{"formula": "amorphous HfO2 surface with 6.7 F atoms per nm²", "case": "tricarbonyl(trimethylenemethane)ruthenium adsorbed on a full inhibitor layer of aniline (bound by aniline → aniline*; 3.3 per nm²), 10 Pa gas pressure, 1.19 nm² cell", "xc": "transition-state theory on rev-vdW-DF2//r2SCAN+rVV10", "remark": "not checked against measurements; one patch of a glass that a learned potential made; the slab has a lower form; with estimated vibrations", "log10 of the fractional coverage of physisorbed or chemisorbed intact molecules in equilibrium with the gas at 250 °C, not counting reactions": -9.5}
{"formula": "bare Pt(111)", "case": "reaction Hf(NMe2)4 → C8H23HfN4* + H* (by C-H scission; Hf(NMe2)4 = tetrakis(dimethylamido)hafnium) at a full inhibitor layer of butylphosphonic acid (bound by BuPO3H2 → PC4H10O3* + ½ H2; 4.8 per nm²), less one molecule per cell,, 1.67 nm² cell", "xc": "rev-vdW-DF2//r2SCAN+rVV10", "remark": "not checked against measurements; other bonds change too; the reference layer relaxed to a lower form", "adsorbed-product state energy with respect to the isolated reactants [eV]": -2.50}
{"formula": "clean Ru(0001)", "case": "reaction HfCp(NMe2)3 → Hf(C5H5)(NMe2)2* + NMe2* (HfCp(NMe2)3 = (cyclopentadienyl)tris(dimethylamido)hafnium) at a full inhibitor layer of butyltrihydroxysilane (bound by Si(nBu)(OH)3 → SiC4H11O3* + ½ H2; 5.1 per nm²), 1.57 nm² supercell", "xc": "optB88-vdW//r2SCAN+rVV10", "remark": "not checked against measurements; a surface atom is drawn up, over an unknown barrier; from a constrained structure, not a true saddle", "ETS − E(separated reactants) [eV]": 4.76, "energy barrier with respect to the adsorbed state [eV]": 5.70, "TS energy on the inhibited surface relative to that on the uninhibited surface, each at its best site [eV]": 6.46}
{"formula": "(110)-oriented silicon terminated with one hydrogen per topmost surface atom", "case": "reaction MoCl5 → MoCl5* (in which the surface's Si-Si bond parts), 10 Pa gas pressure, 1.25 nm² cell", "xc": "transition-state theory on rev-vdW-DF2//r2SCAN+rVV10", "remark": "this method missed its lab check on sticking probabilities; with estimated vibrations", "base-10 logarithm of the unimolecular rate constant from the adsorbed state in s⁻¹ at 250 °C": 5.6}
{"formula": "amorphous Si2N2O (1.7 NH2/nm², 3.4 OH/nm², 3.4 NH/nm²)", "case": "reaction O-H* + Ru(PhEt)(Et-chd) → O-Ru(PhEt)(Et-chd·H)* (Ru(PhEt)(Et-chd) = (1-ethyl-1,4-cyclohexadiene)(ethylbenzene)ruthenium), 1.18 nm² supercell", "xc": "optB88-vdW//r2SCAN+rVV10", "remark": "not checked against measurements; its edge-sharing tetrahedra may be unusually reactive; one patch of a glass that a learned potential made; the slab has a lower form", "adsorbed-product state energy with respect to the isolated reactants [eV]": -0.68}
{"formula": "Ge(100)-(2×1):H with one H per dimer atom", "case": "reaction Ge-H* + HfCl4 → Ge-HfCl3* + HCl, 1.28 nm² supercell", "xc": "ωB97M-V//r2SCAN+rVV10", "remark": "r2SCAN+rVV10 missed its lab check on barriers", "energy barrier with respect to the adsorbed state [eV]": 1.71, "ETS − E(separated reactants) [eV]": 1.04}
{"formula": "clean Cu(110)", "case": "reaction RuO4 → RuO3* + O*, 1.08 nm² supercell", "xc": "RPBE//r2SCAN+rVV10", "remark": "r2SCAN+rVV10 missed its lab check on barriers", "energy barrier with respect to the adsorbed state [eV]": 0.24, "ETS − E(separated reactants) [eV]": -1.38}
{"formula": "Cu2O(100) with 5.6 bridging OH per nm² (a model of copper's native oxide), carrying the product of O-H* + RuCpEt(CO)2 → O-RuEt(CO)2* + CpH", "case": "H2 adsorbed, 10 Pa gas pressure, 1.43 nm² cell", "xc": "transition-state theory on optB88-vdW//r2SCAN+rVV10", "remark": "not checked against measurements; the precursor's own reaction is doubtful", "log10 of the fractional coverage of physisorbed or chemisorbed intact molecules in equilibrium with the gas at 250 °C, not counting reactions": -7.6}
{"formula": "bare Co(0001)", "case": "reaction [C6H5N]H* + CoCp(CO)2 → [C6H5N]Co(CO)2* + CpH (CoCp(CO)2 = dicarbonyl(cyclopentadienyl)cobalt) at a full inhibitor layer of aniline (bound by aniline → C6H6N* + ½ H2; 2.0 per nm²), less one molecule per cell,, 1.47 nm² cell", "xc": "optB88-vdW//r2SCAN+rVV10", "remark": "not checked against measurements; other bonds change too", "ETS − E(separated reactants) [eV]": -1.49, "energy barrier with respect to the adsorbed state [eV]": 1.18, "adsorbed-product state energy with respect to the isolated reactants [eV]": -2.40}
{"formula": "amorphous Si3N4, surface groups: 4.3 NH2/nm² + 4.3 NH/nm²", "case": "tetrakis(dimethylamido)hafnium adsorbed on a full inhibitor layer of (3-aminopropyl)triethoxysilane (bound by APTES → SiC9H22NO3* + H*; 1.7 per nm²), 10 Pa gas pressure, 1.16 nm² cell", "xc": "transition-state theory on rev-vdW-DF2//r2SCAN+rVV10", "remark": "not checked against measurements; one patch of a glass that a learned potential made; the reference layer relaxed to a lower form; the slab has a lower form; with estimated vibrations", "log10 of the fractional coverage of physisorbed or chemisorbed intact molecules in equilibrium with the gas at 250 °C, not counting reactions": -13.5}
{"formula": "bare Mo(110)", "case": "reaction [C5H14NSi]* + InCp → C5H5* + [C5H14NSi]In* (InCp = (cyclopentadienyl)indium) at a full inhibitor layer of (dimethylamino)trimethylsilane (bound by SiMe3(NMe2) → SiC5H14N* + ½ H2; 2.0 per nm²), 1.54 nm² cell, gas at 10 Pa", "xc": "transition-state theory on rev-vdW-DF2//r2SCAN+rVV10", "remark": "not checked against measurements; from a constrained structure, not a true saddle; with estimated vibrations", "base-10 logarithm of the unimolecular rate constant from the adsorbed state in s⁻¹ at 250 °C": 3.8}
{"formula": "disordered RuO2 layer on Ru(0001), with 3.8 OH per nm² (a model of ruthenium's native oxide)", "case": "reaction Ru(EtCp)2 → Ru(EtCp)* + EtCp* (Ru(EtCp)2 = bis(ethylcyclopentadienyl)ruthenium), 10 Pa gas pressure, 1.57 nm² cell", "xc": "transition-state theory on r2SCAN+rVV10", "remark": "this method missed its lab check on sticking probabilities; a lower path may exist; one patch of a glass that a learned potential made; the saddle covers only part of the step; with estimated vibrations", "log10 of the prefactor of the reaction from the adsorbed state in s⁻¹ at 250 °C": 11.8, "base-10 logarithm of the unimolecular rate constant from the adsorbed state in s⁻¹ at 250 °C": -2.3}
{"formula": "clean NiAl (110) facet", "case": "HfCl4 adsorbed on a full inhibitor layer of aniline (bound by aniline → C6H6N* + ½ H2; 4.3 per nm²), less one molecule per cell,, 0.92 nm² supercell", "xc": "transition-state theory on r2SCAN+rVV10", "remark": "not checked against measurements; with estimated vibrations", "log10(A_des / s⁻¹) for molecular desorption at 250 °C": 17.1, "log10 k_des (k_des in s⁻¹) for desorption of the intact molecule at 250 °C": 11.6, "log10 k_des (k_des in s⁻¹) for desorption of the intact molecule at 350 °C": 12.5}
{"formula": "uncovered WC(0001) terminated by W", "case": "reaction C4H12NSi* → CH3* + C3H9NSi* at a full inhibitor layer of (dimethylamino)trimethylsilane (bound by SiMe3(NMe2) → SiC4H12N* + CH3*; 1.1 per nm²), 0.88 nm² supercell", "xc": "RPBE//r2SCAN+rVV10", "remark": "r2SCAN+rVV10 missed its lab check on layers' densities and losses; the products may lie far above their lowest places", "reaction energy ΔE, products in the adsorbed state [eV]": 0.04}
{"formula": "O-Ru(EtCp)*-modified a-Al2O3 (7.2 OH per square nanometre), the chemisorbed product of O-H* + Ru(EtCp)(NC4H4) → O-Ru(EtCp)* + pyrrole", "case": "reaction Ru(EtCp)* + H2 → RuH* + EtCpH, 1.11 nm² supercell", "xc": "ωB97M-V//r2SCAN+rVV10", "remark": "not checked against measurements; one patch of a glass that a learned potential made; the precursor's own reaction is doubtful; the reference surface relaxed to a lower form; the slab has a lower form", "ΔEr for non-interacting reactants going to non-interacting products [eV]": 3.50, "reaction energy from the separated reactants to the separated products, with the surface annealed [eV]": 3.05}
{"formula": "amorphous InGaZnO4 with 6.9 OH nm⁻² after the reaction O-H* + MoOCl4 → O-MoOCl3* + HCl", "case": "H2 adsorbed, 1.16 nm² supercell", "xc": "ωB97M-V//r2SCAN+rVV10", "remark": "not checked against measurements; one patch of a glass that a learned potential made; the precursor's own reaction is doubtful; the reference surface relaxed to a lower form; the slab has a lower form", "molecular adsorption energy (negative if bound) [eV]": -0.13}
{"formula": "non-crystalline SiO2 with 4.1 surface OH groups per square nanometer", "case": "reaction O-H* + Ru(EtCp)(NC4H4) → O-Ru(EtCp)* + pyrrole (Ru(EtCp)(NC4H4) = (ethylcyclopentadienyl)(pyrrolyl)ruthenium) at a full inhibitor layer of (dimethylamino)trimethylsilane (bound by SiMe3(NMe2) + H* → SiC3H9* + C2H7N; 2.8 per nm²), 1.45 nm² supercell", "xc": "rev-vdW-DF2//r2SCAN+rVV10", "remark": "not checked against measurements; one patch of a glass that a learned potential made; the slab has a lower form", "ETS − E(separated reactants) [eV]": 0.24, "energy barrier with respect to the adsorbed state [eV]": 0.78, "TS energy on the inhibited surface relative to that on the uninhibited surface, each at its best site [eV]": 0.66, "ΔEr for non-interacting reactants going to non-interacting products [eV]": 1.23}
{"formula": "clean W(110)", "case": "reaction C4H11O3Si* + H2 → Si(nBu)(OH)3 + H* at a full inhibitor layer of butyltrihydroxysilane (bound by Si(nBu)(OH)3 → SiC4H11O3* + ½ H2; 5.4 per nm²), 10 Pa gas pressure, 1.48 nm² cell", "xc": "transition-state theory on optB88-vdW//r2SCAN+rVV10", "remark": "r2SCAN+rVV10 missed its lab check on layers' densities and losses; a higher saddle may lie on the way; may be too slow, as its settled product isn't used", "decadic logarithm of the reverse reaction rate constant, k in s⁻¹, at 250 °C": 9.3, "lg of the reactive collision probability at the surface at 250 °C": -18.1}
{"formula": "clean TiN (100) facet", "case": "reaction [C11H19O2]* + Mo(CO)6 → [C11H19O2]Mo(CO)5* + CO at a full inhibitor layer of 2,2,6,6-tetramethyl-3,5-heptanedione (enol) (bound by Hthd → C11H19O2* + ½ H2; 1.7 per nm²), 10 Pa gas pressure, 1.78 nm² cell", "xc": "transition-state theory on optB88-vdW//r2SCAN+rVV10", "remark": "not checked against measurements; from a constrained structure, not a true saddle; its electronic state is in doubt; with estimated vibrations", "base-10 logarithm of the unimolecular rate constant from the adsorbed state in s⁻¹ at 250 °C": -12.2}
{"formula": "NiSi(010) without adsorbates, in the Pnma convention that takes b as the shortest axis", "case": "reaction C4H9S* → C4H8 + SH* at a full inhibitor layer of butanethiol (bound by BuSH → C4H9S* + H*; 4.4 per nm²), 1.13 nm² supercell", "xc": "transition-state theory on optB88-vdW//r2SCAN+rVV10", "remark": "r2SCAN+rVV10 missed its lab check on layers' densities and losses; the loss may only thin the layer; the slab has a lower form; with estimated vibrations", "base-10 logarithm of the per-site net rate in s⁻¹ at 150 °C, assuming no competing reactions": -1.7, "base-10 logarithm of the per-site net rate in s⁻¹ at 250 °C, assuming no competing reactions": 1.2, "base-10 logarithm of the per-site net rate in s⁻¹ at 350 °C, assuming no competing reactions": 3.2, "base-10 logarithm of the per-site net rate in s⁻¹ at 450 °C, assuming no competing reactions": 4.6}
{"formula": "amorphous WO3 with 4.1 OH per nm² (a model of tungsten's native oxide), carrying the product of O-H* + Ru(EtCp)(dmpd) → O-Ru(EtCp)* + Hdmpd", "case": "H2 adsorbed, 1.46 nm² supercell", "xc": "transition-state theory on r2SCAN+rVV10", "remark": "not checked against measurements; one patch of a glass that a learned potential made; the precursor's own reaction is doubtful", "activation energy for molecular desorption from the Arrhenius equation at 250 °C [eV]": 0.37, "log10(A_des / s⁻¹) for molecular desorption at 250 °C": 15.4, "log10 k_des (k_des in s⁻¹) for desorption of the intact molecule at 150 °C": 11.0, "log10 k_des (k_des in s⁻¹) for desorption of the intact molecule at 250 °C": 11.8, "log10 k_des (k_des in s⁻¹) for desorption of the intact molecule at 350 °C": 12.4, "log10 k_des (k_des in s⁻¹) for desorption of the intact molecule at 450 °C": 12.8}
{"formula": "amorphous MoO3 with 4.1 × 10¹⁴ OH/cm² (model of Mo native oxide)", "case": "reaction [C2H5O]* + HfCl4 → Cl* + [C2H5O]HfCl3 at a full inhibitor layer of ethanol (bound by EtOH + OH* → C2H5O* + H2O; 3.4 per nm²), less one molecule per cell,, 10 Pa gas pressure, 1.46 nm² cell", "xc": "transition-state theory on r2SCAN+rVV10", "remark": "not checked against measurements; in the adsorbed product the ligand only bridges to the surface; one patch of a glass that a learned potential made; other bonds change too; with estimated vibrations", "Arrhenius activation energy for desorption of the gaseous product at 250 °C [eV]": 1.88, "log10 A (s⁻¹) for desorption of the gaseous product at 250 °C": 19.6, "log10 k_des (k_des in s⁻¹) for the gaseous product at 250 °C": 1.5}
{"formula": "clean TiSi2(001) with the C54 structure", "case": "reaction Hf(MeCp)2Me2 → C14H19Hf* + H* (by C-H scission; Hf(MeCp)2Me2 = dimethylbis(methylcyclopentadienyl)hafnium), 10 Pa gas pressure, 1.57 nm² cell", "xc": "transition-state theory on r2SCAN+rVV10", "remark": "this method missed its lab check on sticking probabilities; includes a rearrangement of the surface; the slab has a lower form", "activation energy of the reaction from the adsorbed state, from the local Arrhenius slope at 250 °C [eV]": 0.77, "log10 of the prefactor of the reaction from the adsorbed state in s⁻¹ at 250 °C": 11.6, "base-10 logarithm of the unimolecular rate constant from the adsorbed state in s⁻¹ at 250 °C": 4.2}
{"formula": "amorphous Ta2O5 with 4.7 OH nm⁻² after the reaction O-H* + MoOF4 → O-MoOF3* + HF", "case": "reaction MoOF3* + H2 → MoHF3(OH)*, 10 Pa gas pressure, 1.27 nm² cell", "xc": "transition-state theory on ωB97M-V//r2SCAN+rVV10", "remark": "not checked against measurements; one patch of a glass that a learned potential made; the precursor's own reaction is doubtful; the slab has a lower form; with estimated vibrations", "base-10 logarithm of the unimolecular rate constant from the adsorbed state in s⁻¹ at 250 °C": -13.2}